Calculated properties

Crystal & System & Theory & Remark & Result \\
\hline
regular Si–Si bond carrying 2 additional H atoms, near the SiO2/Si-strained Si0.5Ge0.5(001) interface & Si0.5Ge0.5 side of interface 1, d = 1.6 Å & HSE06 hybrid DFT & one site in one model; the passivant doesn't stay bonded at the defect; its depth differs with its charge & total spin magnetization in charge state +2 0.00 μ_B \\
a Ga vacancy near the interface of Al2O3 on As-terminated In0.5Ga0.5As(001) & 8.4 Å into the In0.5Ga0.5As from interface 2, the lower As-terminated (001) face of In0.5Ga0.5As against Al2O3, at a site bonded to 4 As & HSE06 hybrid DFT & one site in one model & total spin magnetization in charge state -2 1 μ_B; minimum As–As distance across the vacancy (q = -2) 3.53 Å; maximum Hirshfeld spin moment on a single atom (As), charge state -2 0.32 μ_B \\
Si dangling bond (backed by two Si and one Ge) with B in place of the Si near the interface of HfO2/SiO2 on Si0.75Ge0.25(001) strained to Si & 0.5 Å into Si0.75Ge0.25 from interface 1 (top (001) face of Si0.75Ge0.25, in contact with SiO2) & HSE06 hybrid DFT & one site in one model & total spin magnetization in charge state 0 0.00 μ_B; nearest-neighbor distance of the B atom, to Si, charge state 0 2.047 Å; net atomic charge on the B atom from IAO population analysis, charge state 0 -0.41 e \\
interstitial O near the interface of amorphous HfO2 on monolayer MoS2 & 0.4 Å into the monolayer MoS2 from interface 1, bonded to 3 Hf at charge +1, bonded to 3 Hf at charge -2 & HSE06+D3(BJ) & one site in one model; the defect moves or rebonds away from this site; its depth differs with its charge & total spin magnetization in charge state +1 1 μ_B; nearest-neighbor distance of the O atom, to Hf, charge state +1 1.974 Å; net atomic charge on the O atom from IAO population analysis, charge state +1 -0.76 e; maximum Hirshfeld spin moment on a single atom (O), charge state +1 0.57 μ_B \\